Within r2SCAN + Landauer transport, Mn at the Σ7 (21-30)[0001] symmetric tilt grain boundary in hcp Ru (substituting for Ru, 3.28 solute atoms per nm²) (remark: this method missed its lab check on pure metals' clean boundaries; what a magnetic solute adds depends strongly on the functional; may not be converged) is found to have a specific resistance of one spin channel alone (spin up) of 1.52 fΩ m² and a specific resistance of one spin channel alone (spin down) of 1.49 fΩ m².
a CsCl-type RuAl bicrystal with Mn-for-Al substitution at its Σ5 (310)[001] symmetric tilt boundary (solute coverage of 1.18 nm⁻²) was studied in PBEsol + Landauer transport (remark: the same calculation in r2SCAN missed its lab check on pure metals' clean boundaries; what a magnetic solute adds depends strongly on the functional; may not be converged), where its specific resistance of one spin channel alone (spin up) equals 4.50 fΩ m² and its specific resistance of one spin channel alone (spin down) equals 4.45 fΩ m².